Computed values

compound  system  method  remark  result
P21/c HfO2 with 6.25% of the cations replaced by Gd, charge-balanced by O vacancies at 1.56% site concentration  clamped to the polar phase's (111) plane at +1% biaxial strain, in its own lowest orientation, one quasi-random Hf30Gd2O63 cell  DFT-LDA  not checked against measurements; the monoclinic phase is strongly distorted  one third of the trace of the static dielectric tensor at fixed strain 27.8; ε_r,⊥ (static, clamped), long axis ~55° and twofold axis ~55° to the film's normal, normal within its acute angle 24.2; average ion-clamped dielectric constant ε_∞ 4.92; smallest principal static relative permittivity, strain-clamped 17.3; intermediate principal static dielectric constant (strain-clamped) 24.0; maximum principal static dielectric constant, strain-clamped 42.1
O vacancy near the interface of La-doped HfO2/SiO2 on Si(001)  0.2 Å into the amorphous HfO2 from interface 2, the first interface of SiO2 with HfO2  TASK  one site in one model; shallow levels aren't counted; includes a wider rearrangement of the stack; a lower structure may be missing  thermodynamically stable charge state across the entire band gap of Si 2 e